With hybrid DFT (HSE06), we obtain for a normal Ge-Ge bond with added hydrogen near the Ge(001)/GeO$_{2}$ interface in model 2 (0.0 Å from interface 1 on the Ge side) (remark: one site in one model; a metastable level; this method missed its lab check) a (0/-1) charge transition level above the Ge VBM of 0.13 eV.